First-principles data

OsSbP (Pmn2<sub>1</sub>) | PBEsol0 | volume: 17 Å³/atom
UCu<sub>4</sub>Al<sub>8</sub> intermetallic (I4/mmm) | r2SCAN (remark: doubtful: the cell isn't fully relaxed) | volume: 15 Å³/atom
HfPtS<sub>3</sub>Te (P3m1) | r²SCAN+rVV10 | volume: 23 Å³/atom
NbVTi4Si2C8 (Pm) | HSE06 | volume: 12 Å³/atom